Within PBE0-D3(BJ), the gas-phase reaction SnMe(NH2)3 → Sn(NH2)3 + Me is found to have a length of the Sn-C bond to the dissociating ligand before dissociation of 2.133 Å, a total Wiberg-Mayer bond index to the leaving ligand of 0.84, a reciprocal of the compliance constant of the bond that breaks of 219 N/m, a Q_Bader(L), L = leaving ligand, reactant geometry of -0.36 e and a D_e to unrelaxed fragments of 325 kJ/mol. Within PBE0-D3(BJ), the gas-phase reaction Sn(dmp)2 → Sn(dmp) + dmp (dmp: 3-dimethylaminopropyl) is found to have a length of the Sn-C bond to the dissociating ligand before dissociation of 2.241 Å, a length of the Sn-N bond to the dissociating ligand before dissociation of 2.637 Å, a total Wiberg-Mayer bond index to the leaving ligand of 1.09, a Q_Bader(L), L = leaving ligand, reactant geometry of -0.43 e and a D_e to unrelaxed fragments of 314 kJ/mol. Within PBE0-D3(BJ), the gas-phase reaction SnMe3(CH2tBu) → SnMe3 + CH2tBu is found to have a length of the Sn-C bond to the dissociating ligand before dissociation of 2.166 Å, a total Wiberg-Mayer bond index to the leaving ligand of 0.86, a reciprocal of the compliance constant of the bond that breaks of 198 N/m, a Q_Bader(L), L = leaving ligand, reactant geometry of -0.38 e and a D_e to unrelaxed fragments of 318 kJ/mol. the gas-phase reaction SnMe3(CF3) → SnMe2(CF3) + Me was studied in PBE0-D3(BJ), where its length of the Sn-C bond to the dissociating ligand before dissociation equals 2.138 Å, its total Wiberg-Mayer bond index to the leaving ligand equals 0.89, its reciprocal of the compliance constant of the bond that breaks equals 218 N/m, its Q_Bader(L), L = leaving ligand, reactant geometry equals -0.36 e and its D_e to unrelaxed fragments equals 333 kJ/mol. Within PBE0-D3(BJ), the gas-phase reaction SnCl2(CO) → SnCl2 + CO (remark: a ligand is only loosely held) is found to have a length of the Sn-C bond to the dissociating ligand before dissociation of 2.808 Å, a total Wiberg-Mayer bond index to the leaving ligand of 0.25, a Q_Bader(L), L = leaving ligand, reactant geometry of 0.02 e and a D_e to unrelaxed fragments of 24 kJ/mol. the gas-phase reaction SnMe2(NMe2)2 → SnMe(NMe2)2 + Me was studied in PBE0-D3(BJ), where its length of the Sn-C bond to the dissociating ligand before dissociation equals 2.133 Å, its total Wiberg-Mayer bond index to the leaving ligand equals 0.88, its reciprocal of the compliance constant of the bond that breaks equals 221 N/m, its Q_Bader(L), L = leaving ligand, reactant geometry equals -0.37 e and its D_e to unrelaxed fragments equals 338 kJ/mol.